First-principles data

| compound | system | theory | remark | result |
|---|---|---|---|---|
| clean tungsten (110) surface | reaction MoO2Br2 → MoO2Br2* (between the inhibitors) at a full inhibitor layer of butanethiol (bound by BuSH → C4H9S* + ½ H2; 6.1 per nm²), less one molecule per cell,, 1.48 nm² cell, gas at 10 Pa | transition-state theory on rev-vdW-DF2//r2SCAN+rVV10 | not checked against measurements; from a constrained structure, not a true saddle; the adsorbed precursor is ionized, so this holds only at about one per cell; the inhibitors move aside, over an unknown barrier; the reference layer relaxed to a lower form; the top may be a constrained point on the way into the layer; with estimated vibrations | log10 of the first-order rate constant for reaction of the adsorbed species, in s⁻¹, at 400 °C 6.7 |
| clean copper (111) surface | reaction Ru(EtCp)2 → Ru(EtCp)* + EtCp* (Ru(EtCp)2 = bis(ethylcyclopentadienyl)ruthenium) at a full inhibitor layer of imidazole (bound by imidazole → C3H3N2* + ½ H2; 6.1 per nm²), less one molecule per cell,, 1.48 nm² cell, gas at 10 Pa | transition-state theory on rev-vdW-DF2//r2SCAN+rVV10 | not checked against measurements; a surface atom is drawn up, over an unknown barrier; from a constrained structure, not a true saddle; its electronic state is in doubt; with estimated vibrations | log10 of the first-order rate constant for reaction of the adsorbed species, in s⁻¹, at 250 °C -27.6 |
| non-crystalline HfO$_2$ with 6.7 surface OH groups per square nanometer | reaction acetone → acetone* (bound by its C and its O), 1.19 nm² cell, gas at 10 Pa | transition-state theory on ωB97M-V//r2SCAN+rVV10 | r2SCAN+rVV10 missed its lab check on sticking probabilities; one patch of a glass that a learned potential made; with estimated vibrations | log10 of the first-order rate constant for reaction of the adsorbed species, in s⁻¹, at 250 °C 6.2 |
| amorphous WO$_3$ (OH coverage 4.1 nm⁻²) as native tungsten oxide, functionalized via O-H* + MoO$_2$Br$_2$ → O-MoO$_2$Br* + HBr | reaction MoO2Br* + H2 → MoHOBr(OH)*, 1.46 nm² cell, gas at 10 Pa | transition-state theory on ωB97M-V//r2SCAN+rVV10 | not checked against measurements; one patch of a glass that a learned potential made; with estimated vibrations | log10 of the first-order rate constant for reaction of the adsorbed species, in s⁻¹, at 250 °C -4.5 |
| non-crystalline SiO$_2$ with 4.1 surface OH groups per square nanometer | reaction O-H* + Hf(NMe2)4 → O-Hf(NMe2)3* + HNMe2 (Hf(NMe2)4 = tetrakis(dimethylamido)hafnium) at a full inhibitor layer of octylphosphonic acid (bound by OctPO3H2 + OH* → PC8H18O3* + H2O; 4.1 per nm²), less one molecule per cell,, 1.45 nm² cell, gas at 10 Pa | transition-state theory on rev-vdW-DF2//r2SCAN+rVV10 | not checked against measurements; an unconfirmed saddle; one patch of a glass that a learned potential made; the reference layer relaxed to a lower form; the slab has a lower form; with estimated vibrations | log10 of the first-order rate constant for reaction of the adsorbed species, in s⁻¹, at 250 °C -1.2 |
| wz-CoO(0001) with 5.7 bridging OH nm⁻², as a model of the native oxide on cobalt | reaction O-H* + Mo(C6H6)2 → O-Mo(C6H6)(C6H6·H)*, 1.40 nm² cell, gas at 10 Pa | transition-state theory on optB88-vdW//r2SCAN+rVV10 | r2SCAN+rVV10 missed its lab check on sticking probabilities; a lower path may exist; this method nearly closes the oxide's gap; with estimated vibrations | log10 of the first-order rate constant for reaction of the adsorbed species, in s⁻¹, at 250 °C -1.3 |
| non-crystalline Al$_2$O$_3$ with 7.2 surface OH groups per square nanometer | reaction O-H* + Mo(NtBu)2(NMe2)2 → O-Mo(NtBu)2(NMe2)* + HNMe2 (Mo(NtBu)2(NMe2)2 = bis(tert-butylimido)bis(dimethylamido)molybdenum) at a full inhibitor layer of ethanol (bound by EtOH + OH* → C2H5O* + H2O; 5.4 per nm²), less one molecule per cell,, 1.11 nm² cell, gas at 10 Pa | transition-state theory on HSE06-D3(BJ)//r2SCAN+rVV10 | not checked against measurements; crowded by its periodic images; from a constrained structure, not a true saddle; one patch of a glass that a learned potential made; the slab has a lower form; the top may be a constrained point on the way into the layer; with estimated vibrations | log10 of the first-order rate constant for reaction of the adsorbed species, in s⁻¹, at 250 °C -13.4 |
| a-MoO$_3$ with 4.1 OH/nm² (Mo native oxide model) | reaction O-H* + Ru(tmm)(CO)3 → O-Ru(CO)3(tmm·H)* (Ru(tmm)(CO)3 = tricarbonyl(trimethylenemethane)ruthenium) at a full inhibitor layer of aniline (bound by aniline + OH* → C6H6N* + H2O; 2.7 per nm²), 1.46 nm² cell, gas at 10 Pa | transition-state theory on rev-vdW-DF2//r2SCAN+rVV10 | not checked against measurements; a surface atom is drawn up, over an unknown barrier; from a constrained structure, not a true saddle; one patch of a glass that a learned potential made; with estimated vibrations | log10 of the first-order rate constant for reaction of the adsorbed species, in s⁻¹, at 250 °C 0.6 |